tetragonal Ca$_{2}$Cu$_{4}$Ga$_{3}$Si (space group P-4m2) by DFT (r2SCAN) → bulk modulus 83 GPa
monoclinic Sc$_{6}$Ge$_{2}$SiTe$_{3}$ (space group C2/m) by DFT (r2SCAN) → states at the Fermi level per eV per atom of its element (Sc 3d) 0.19, states at the Fermi level per eV per atom of its element (Ge 4s) 0.00, states at the Fermi level per eV per atom of its element (Ge 4p) 0.11, states at the Fermi level per eV per atom of its element (Si 3p) 0.10, states at the Fermi level per eV per atom of its element (Te 5s) 0.001, states at the Fermi level per eV per atom of its element (Te 5p) 0.069
monoclinic BiGaTe (space group Cm) by r2SCAN+rVV10 → volume 34.9 Å³/atom
tetragonal YIrGa$_{5}$ (space group P4/mmm) by DFT (r2SCAN) → shear modulus 52.4 GPa, Young's modulus 134 GPa, Poisson ratio 0.28, density 8.25 g/cm³, hydrostatic bulk modulus 101 GPa, universal anisotropy index 0.31
SrOsO4 (space group Pbcm) by DFT (r2SCAN) → net magnetic moment 0.00 μB/atom
monoclinic SrMoSiO$_{5}$ (space group C2/c) by hybrid DFT (HSE06) → computed least direct gap 1.30 eV
NiAuSn (space group F-43m) by DFT (r2SCAN) → volume 18.1 Å³/atom
VRuP (space group P-62m) by hybrid DFT (HSE06) → computed band gap 0.00 eV